Calculations on FrUTaO6 [Imma] (without spin polarization) with r²SCAN yield a bulk modulus of 99 GPa.